Computed values

## the aqueous cleavage of the Si-C bond of Si(OSiH3)(OH)2-CH3 (a cluster model of a low-k organosilicate) by water (helped by NH3), 3 further explicit waters, etchant at 1 mol/L, associative path
PBE0-D3(BJ)/SMD//B3LYP-D4 results
remark: this method missed its lab check; the change with temperature is unreliable
log10(k_Eyring/s⁻¹) per bond at 80 °C with 1 mol/L etchant: -10.7

## aqueous Si-O scission with H2PO4⁻ as the etching species (Si(OSiH3)(OH)2-OH cluster for SiO2), 3 added explicit waters, c(etchant) = 1 mol/L, along the associative path
r2SCAN-D4/SMD//B3LYP-D4 results
remark: this method missed its lab check; the change with temperature is unreliable
log10(k_Eyring/s⁻¹) per bond at 80 °C with 1 mol/L etchant: 4.6
log10(k_Eyring/s⁻¹) per bond at 160 °C with 1 mol/L etchant: 4.3

## the aqueous oxidation of the Si-C bond of Si(OH)2F-CH3 (a cluster model of a low-k organosilicate) by H2O2, 3 further explicit waters, etchant at 1 mol/L, multistep oxidation
DLPNO-CCSD(T)/CBS//B3LYP-D4 plus ωB97M-V/SMD solvation results
remark: this method missed its lab check; the change with temperature is unreliable
log10(k_Eyring/s⁻¹) per bond at 80 °C with 1 mol/L etchant: -12.2

## F⁻-induced rupture of the Si–Si bond in the model silicon cluster SiH(SiH3)(OH)-SiH3 in water with NH4⁺ present, 3 additional explicit water molecules, 1 M preassociated etchant, associative pathway
r2SCAN-D4/SMD//B3LYP-D4 results
remark: this method missed its lab check; the change with temperature is unreliable
decadic logarithm of the Eyring–Polanyi rate per bond in s⁻¹ at 80 °C with the pre-formed etchant complex at 1 mol dm⁻³: 1.9

## Si–O bond cleavage in Si(OH)F2-OSiH3 (a cluster model of SiO2) by H3PO4 in aqueous solution, A-type (associative) path, +1 explicit H2O, 1 M etchant
LC-ωPBE-D3(BJ)/SMD//B3LYP-D4 results
remark: this method missed its lab check; the change with temperature is unreliable
log10(k_Eyring/s⁻¹) per bond at 80 °C with 1 mol/L etchant: 3.3
log10(k_Eyring/s⁻¹) per bond at 160 °C with 1 mol/L etchant: 3.3

## aqueous cleavage of the Ge-Ge bond of GeH3-GeH3 (a cluster model of germanium) by water (helped by H3PO4), 3 additional explicit water molecules, 1 M etchant, direct pathway without adduct formation
LC-ωPBE-D3(BJ)/SMD//B3LYP-D4 results
remark: this method missed its lab check; the change with temperature is unreliable; ωB97M-V's barriers for Ge and SiGe are far above those from measured etch rates
log10(k_Eyring/s⁻¹) per bond at 80 °C with 1 mol/L etchant: -16.4
log10(k_Eyring/s⁻¹) per bond at 160 °C with 1 mol/L etchant: -12.6

## aqueous-phase reaction of HF with Si(SiH3)(OH)2-SiH3 (Si cluster model) that breaks the Si-Si bond, 6 added explicit waters, c(etchant) = 1 mol/L, along the associative path
PBE0-D3(BJ)/SMD//B3LYP-D4 results
remark: this method missed its lab check; the change with temperature is unreliable; rough, as its top isn't a saddle
log10(k_Eyring/s⁻¹) per bond at 80 °C with 1 mol/L etchant: 0.9

## ZrF3-OSi(OH)3 + HF2⁻ reaction in water (Zr–O bond breaking, Zr silicate cluster model), 1 M etchant, 3 more waters treated explicitly, bond from the metal to the incoming group forms first
LC-ωPBE-D3(BJ)/SMD//B3LYP-D4 results
remark: this method missed its lab check; the change with temperature is unreliable; the metal has fewer neighbors than in many solids, so may react far more easily than its film; the metal may hold too few waters; ωB97M-V's barriers on metals are below measured ones; forms with a further bridge, which can be much lower, were left out
log10(k_Eyring/s⁻¹) per bond at 80 °C with 1 mol/L etchant: 6.5

## aqueous oxidation of the Ge-Ge bond of Ge(OH)2-Ge on an edge of a ten-atom cage cut from germanium and capped with H, as on a (100) face (a cluster model of germanium) by peracetic acid, 3 additional explicit water molecules, 1 M etchant, stepwise oxidation
LC-ωPBE-D3(BJ)/SMD//B3LYP-D4 results
remark: this method missed its lab check; the change with temperature is unreliable; B3LYP-D4 and ωB97M-V disagree, so the saddle may be misplaced; ωB97M-V's barriers for Ge and SiGe are far above those from measured etch rates
log10(k_Eyring/s⁻¹) per bond at 80 °C with 1 mol/L etchant: -7.4

## aqueous cleavage of the Si-O bond of SiF-O at a corner of the cube Si8O12, whose other corners bear H (a cluster model of SiO2) by HF2⁻, 3 added explicit waters, c(etchant) = 1 mol/L, along the associative path
LC-ωPBE-D3(BJ)/SMD//B3LYP-D4 results
remark: this method missed its lab check; the change with temperature is unreliable
log10(k_Eyring/s⁻¹) per bond at 80 °C with 1 mol/L etchant: 3.3

## aqueous Sc-O scission with OH⁻ as the etching species (ScF2(H2O)-OSc(OH)2(H2O) cluster for Sc2O3), hydrolysis in 1 M etchant with 3 extra explicit solvent waters
PBE0-D3(BJ)/SMD//B3LYP-D4 results
remark: this method missed its lab check; the change with temperature is unreliable; the metal has fewer neighbors than in many solids, so may react far more easily than its film; the metal may hold too few waters; ωB97M-V's barriers on metals are below measured ones; forms with a further bridge, which can be much lower, were left out
log10(k_Eyring/s⁻¹) per bond at 80 °C with 1 mol/L etchant: 6.9

## the aqueous cleavage of the Si-N bond of Si(NHSiH3)2(NH2)-NHSiH3 (a cluster model of silicon nitride) by H2F3⁻, 3 further explicit waters, etchant at 1 mol/L, associative path
r2SCAN-D4/SMD//B3LYP-D4 results
remark: this method missed its lab check; the change with temperature is unreliable; probably overstates the barrier, as another protonated group would leave first; ωB97M-V's Si-N barriers are far below those from measured etch rates
log10(k_Eyring/s⁻¹) per bond at 80 °C with 1 mol/L etchant: 7.3

## aqueous oxidation of the Si-Si bond of SiH3-SiH3 (a cluster model of silicon) by H2O2 with HCl, +3 explicit H2O, [preassociated etchant] = 1 M, stepwise oxidation
ωB97M-V/C-PCM//B3LYP-D4 results
remark: this method missed its lab check; the change with temperature is unreliable; the vibrations don't confirm a saddle
decadic logarithm of the Eyring–Polanyi rate per bond in s⁻¹ at 80 °C with the pre-formed etchant complex at 1 mol dm⁻³: -9.9

## aqueous cleavage of the B-O bond of [BF3-OH]⁻ by HF with H3O⁺, direct reaction with 1 M pre-associated etchant without forming an adduct, 3 extra explicit solvent waters
ωB97M-V/C-PCM//B3LYP-D4 results
remark: this method missed its lab check; the change with temperature is unreliable
decadic logarithm of the Eyring–Polanyi rate per bond in s⁻¹ at 80 °C with the pre-formed etchant complex at 1 mol dm⁻³: 1.8

## aqueous-phase oxidation of Si(GeH3)(OH)2-GeH3 (a model cluster for SiGe) with H2O2 at the Si-Ge bond, 4 additional explicit water molecules, 1 M etchant, stepwise oxidation
PBE0-D3(BJ)/SMD//B3LYP-D4 results
remark: this method missed its lab check; the change with temperature is unreliable; ωB97M-V's barriers for Ge and SiGe are far above those from measured etch rates
log10(k_Eyring/s⁻¹) per bond at 80 °C with 1 mol/L etchant: 1.5

## edge-site Si(OH)-H Si-H oxidation on a ten-atom H-terminated silicon cage (Si(100) cluster model) by H2O2 with HF, aqueous, +3 explicit H2O, [preassociated etchant] = 1 M, stepwise oxidation
PBE0-D3(BJ)/SMD//B3LYP-D4 results
remark: this method missed its lab check; the change with temperature is unreliable
decadic logarithm of the Eyring–Polanyi rate per bond in s⁻¹ at 80 °C with the pre-formed etchant complex at 1 mol dm⁻³: -1.5

## wet HF etch of the B-O bond of [B(OH)3-OSiH3]⁻ (borosilicate-glass cluster), 3 more waters included explicitly, 1 mol dm⁻³ etchant, proceeds dissociatively
ωB97M-V/C-PCM//B3LYP-D4 results
remark: this method missed its lab check; the change with temperature is unreliable
log10(k_Eyring/s⁻¹) per bond at 80 °C with 1 mol/L etchant: 7.2

## aqueous oxidation of an edge Si(OH)2-Si linkage in an H-terminated 10-atom Si cluster that represents the (100) surface, by H2O2 in the presence of the F⁻ ion, +3 explicit H2O, [preassociated etchant] = 1 M, stepwise oxidation
LC-ωPBE-D3(BJ)/SMD//B3LYP-D4 results
remark: this method missed its lab check; the change with temperature is unreliable
decadic logarithm of the Eyring–Polanyi rate per bond in s⁻¹ at 80 °C with the pre-formed etchant complex at 1 mol dm⁻³: -4.2

## Si(CH2Cl)(CH3)2-OSiH3 (cluster model of a silylated oxide or low-k film) undergoing Si-O bond cleavage by HF in water, 3 added explicit waters, c(etchant) = 1 mol/L, along the associative path
ωB97M-V/C-PCM//B3LYP-D4 results
remark: this method missed its lab check; the change with temperature is unreliable
log10(k_Eyring/s⁻¹) per bond at 80 °C with 1 mol/L etchant: -6.0

## H3O⁺-mediated In–O bond hydrolysis in InF2(H2O)–OIn(OH)2(H2O) (In2O3 cluster model) in aqueous solution, hydrolysis in 1 M etchant with 3 extra explicit solvent waters
ωB97M-V/SMD//B3LYP-D4 results
remark: this method missed its lab check; the change with temperature is unreliable; the metal has fewer neighbors than in many solids, so may react far more easily than its film; the metal may hold too few waters; ωB97M-V's barriers on metals are below measured ones; forms with a further bridge, which can be much lower, were left out
log10(k_Eyring/s⁻¹) per bond at 80 °C with 1 mol/L etchant: 5.4
log10(k_Eyring/s⁻¹) per bond at 160 °C with 1 mol/L etchant: 6.6

## aqueous cleavage of the Hf-O bond of Hf(OH)3-OZr(OH)3 (a cluster model of doped or mixed HfO2) by water, +3 explicit H2O, pure H2O, hydrolysis
ωB97M-V/SMD//B3LYP-D4 results
remark: this method missed its lab check; the change with temperature is unreliable; the metal has fewer neighbors than in many solids, so may react far more easily than its film; the metal may hold too few waters; ωB97M-V's barriers on metals are below measured ones; forms with a further bridge, which can be much lower, were left out
lg(k/s⁻¹) per bond from Eyring theory in pure H2O at 80 °C: 4.6
lg(k/s⁻¹) per bond from Eyring theory in pure H2O at 160 °C: 6.0

## Si(CH3)3-OSi(OH)3 (cluster model of a silylated oxide or low-k film) undergoing Si-O bond cleavage in water by H3PO4 with H3O⁺, direct reaction with 1 M pre-associated etchant without forming an adduct, 3 extra explicit solvent waters
ωB97M-V/C-PCM//B3LYP-D4 results
remark: this method missed its lab check; the change with temperature is unreliable
decadic logarithm of the Eyring–Polanyi rate per bond in s⁻¹ at 80 °C with the pre-formed etchant complex at 1 mol dm⁻³: -5.0
decadic logarithm of the Eyring–Polanyi rate per bond in s⁻¹ at 160 °C with the pre-formed etchant complex at 1 mol dm⁻³: -3.6